Calculated properties

At the EAM (force field) level, nickel (Cmcm, No. 63) shows an energy relative to the fcc structure of 251.8 meV/atom. At the PBE+rVV10L level, metallic silver (Cmcm, No. 63) (remark: doubtful: it includes the strain energy of another functional's geometry) shows an energy relative to the fcc structure of 106.9 meV/atom. According to PET-OMat-S (machine-learned potential), Pb (Im-3m) has an energy relative to the fcc structure of 16.40 meV/atom. At the PET-OMat-S (machine-learned potential) level, columbium shows an energy relative to the fcc structure of -310.6 meV/atom. At the SCAN level, Ce (P63/mmc) (remark: doubtful: it includes the strain energy of another functional's geometry) shows an energy relative to the fcc structure of 104.4 meV/atom. According to WC, Pt (Im-3m) (remark: doubtful: it includes the strain energy of another functional's geometry) has an energy relative to the fcc structure of 104.5 meV/atom. At the MEAM (force field) level, elemental manganese (Im-3m, No. 229) shows an energy relative to the fcc structure of 10.16 meV/atom. At the SevenNet-l3i5 (machine-learned potential) level, hcp Ru (P63/mmc) shows an energy relative to the fcc structure of -96.93 meV/atom. At the PBE level, palladium (I4/mmm, No. 139) (remark: doubtful: it includes the strain energy of another functional's geometry) shows an energy relative to the fcc structure of 37.17 meV/atom. At the CHGNet 0.3.0 (machine-learned potential) level, hcp iridium shows an energy relative to the fcc structure of -9.90 meV/atom. According to PW91, aluminium (P6/mmm, No. 191) (remark: doubtful: it includes the strain energy of another functional's geometry) has an energy relative to the fcc structure of 111.9 meV/atom. According to PBE+D3(BJ), 9R elemental lithium (R-3m, No. 166) (remark: doubtful: it includes the strain energy of another functional's geometry) has an energy relative to the fcc structure of 5.04 meV/atom. At the GFN1-xTB (tight binding) level, Ti (Im-3m) shows an energy relative to the fcc structure of 147.9 meV/atom. At the PET-MAD-S 1.6 (machine-learned potential) level, gold (I4/mmm, No. 139) shows an energy relative to the fcc structure of 18.38 meV/atom. According to MS2, Mo (Im-3m) (remark: doubtful: it includes the strain energy of another functional's geometry) has an energy relative to the fcc structure of -458.6 meV/atom. According to PET-OMAD-S (machine-learned potential), wolfram (Pm-3n, No. 223) has an energy relative to the fcc structure of -392.5 meV/atom.